Q: What does LDA give for hexagonal GaNiMo4C2 (P-6m2) (remark: doubtful: it includes the strain energy of another functional's geometry)?
A: The formation energy per atom is -0.03 eV per atom.

Q: What does PET-OMat-S (machine-learned potential) give for tetragonal Pt6TiHg (P4/mmm) (remark: without LO-TO splitting)?
A: The top zone-centre optical mode is 224 cm-1.

Task: estimate the LMBJ result for monoclinic MgGeO3 (P2_1/m) (+3% strain along the [010] axis, no transverse cell relaxation) (remark: doubtful).
Answer: direction-averaged hole mass mh (harmonic mean) 4.308 mₑ

Q: What does GW (G₀W₀@PBEsol) give for tetragonal NbRb3O8 (I-42m) (fixed K3NbO8 cell)?
A: The calculated min. direct gap is 5.887 eV.

Q: What does HSE06+D3 give for rhombohedral C4F6 (R-3m) (biaxially strained by +1% in the (0001) plane)?
A: The calculated bandgap energy is 7.73 eV.

Q: What does r2SCAN give for rhombohedral LaTiSc2O6 (R3)?
A: The formation energy per atom is -3.59 eV per atom.

Q: What does HSE06+D3 give for orthorhombic Ti2I5Br (Amm2) (biaxially strained by +3% in the (001) plane)?
A: The calculated min. direct gap is 1.611 eV, the elastic strain energy is 5.972 meV per atom and the mean in-plane stress σ∥ (positive = tensile) is 0.976 GPa.

Task: estimate the r²SCAN+rVV10 result for NbMoTi6 (P4/mmm).
Answer: calculated bandgap energy 0.00 eV

Task: estimate the PET-OMat-S (machine-learned potential) result for tetragonal Al5Co4Mo (P4/mmm) (biaxially strained by +1.2% in the (001) plane).
Answer: volume 12.4 Å³/atom

Task: estimate the PET-OMat-S (machine-learned potential) result for cubic Bi3Sn4In4Sb (P-43m) (external pressure of 1 GPa).
Answer: volume 33.7 Å³/atom

Q: What does LDA give for hexagonal GaNiTi4N2 (P-6m2)?
A: The DOS within ~0.2 eV of EF is 0.735 states/eV per atom.

Task: estimate the r²SCAN+D3(BJ) result for monoclinic SnTiHfS6 (Cm).
Answer: avg. NN distance at the Ti site (6 neighbors) 2.452 Å